Within optB86b-vdW, Zr2S3Se [Cm, #8] (remark: doubtful: it includes the strain energy of another functional's geometry) is found to have an energy of formation of -1.46 eV per atom.
Ga5PAs4 [R3m, #160] was studied in SevenNet-l3i5 (machine-learned potential), where its energy of formation equals -0.36 eV per atom.
Within r2SCAN, Ga5ScN6 [R3, #146] is found to have an energy of formation of -0.83 eV per atom.
Within PBE+U, Rb2FeZnF6 [R3m, #160] is found to have an energy of formation of -2.78 eV per atom.
Within r2SCAN, LiAlIr4O8 [F-43m, #216] (remark: doubtful: it includes the strain energy of another functional's geometry) is found to have an energy of formation of -1.14 eV per atom.
Within PBEsol, Zr4C3N [Pm-3m, #221] (remark: doubtful: it includes the strain energy of another functional's geometry) is found to have an energy of formation of -1.23 eV per atom.
In4Al3GaO12 [R3, #146] was studied in SevenNet-l3i5 (machine-learned potential), where its energy of formation equals -2.09 eV per atom.
HfNb2CN2 [P3m1] was studied in r2SCAN, where its energy of formation equals -1.25 eV per atom.
MgCuF4 [Cmmm, #65] was studied in PBE, where its energy of formation equals -2.49 eV per atom.
WVO4 [P2/c, #13] was studied in PBE, where its energy of formation equals -2.11 eV per atom.
Within PBE, Mo3Pt [Pm-3m] is found to have an energy of formation of -0.10 eV per atom.
Within PBE+D3(BJ), NbMoSe3Te [P3m1, #156] is found to have an energy of formation of -0.67 eV per atom.
SrPbSn2O6 [P4/mmm] was studied in WC (remark: doubtful: it includes the strain energy of another functional's geometry), where its energy of formation equals -1.83 eV per atom.
Within rVV10, SrSnSe2Te [R3m, #160] is found to have an energy of formation of -0.78 eV per atom.
Within PBEsol, NbNH [Pmn2_1, #31] is found to have an energy of formation of -0.61 eV per atom.
Within PBEsol, EuTiO2S [P4/mmm, #123] is found to have an energy of formation of -2.60 eV per atom.
Within AM05, CoP [P63/mmc] is found to have an energy of formation of -0.60 eV per atom. Experiment gives CoP (Pnma) a formation enthalpy of -34 kcal/mol (298 K).
Within PBE, TlGa2P3 [I-4m2, #119] is found to have an energy of formation of -0.18 eV per atom.
RuPbS4 [Cmmm, #65] was studied in PET-OMat-S (machine-learned potential), where its energy of formation equals 0.03 eV per atom.
Within PBEsol, LaSn2 [Cmmm, #65] is found to have an energy of formation of -0.74 eV per atom.
Within optB88-vdW, Mo2SSe3 [P3m1] is found to have an energy of formation of -0.76 eV per atom.
Sb4S3Te3 [P2/m, #10] was studied in MACE-MPA-0+D3(BJ) (machine-learned potential), where its energy of formation equals -0.22 eV per atom.
Within PBEsol, Ta2WCN2 [P3m1, #156] is found to have an energy of formation of -0.92 eV per atom.
Within MACE-MPA-0+D3(BJ) (machine-learned potential), CuSbCl4 [P2/m, #10] is found to have an energy of formation of -0.81 eV per atom.